MnTaN [P4/nmm] / DFT (r2SCAN) / formation energy: -0.78 eV per atom
CsZnAlSe3 [P2221] / DFT (r2SCAN) / magnetic moment: 0.00 μB per atom
SeOBr<sub>2</sub> [P-1] / DFT (r2SCAN) / volume: 29.5 Å³ per atom
Al<sub>3</sub>O<sub>4</sub>F [P-3] / r2SCAN+rVV10 / magnetic moment: 0.00 μB per atom
MnSbF<sub>8</sub> [P-1] / r2SCAN+U+rVV10 / volume: 14.1 Å³ per atom
VCu<sub>2</sub>CsSe<sub>4</sub> [P2<sub>1</sub>] / DFT (r2SCAN) / density: 4.88 g/cm³ / energy above competing phases: 43 meV/atom / cohesive energy: 3.73 eV/atom
TcV<sub>4</sub>As<sub>4</sub> [I4/m] / DFT (r2SCAN) / volume: 15.5 Å³ per atom
SrBaOSe [P4/nmm] / DFT (r2SCAN) / formation energy: -2.61 eV per atom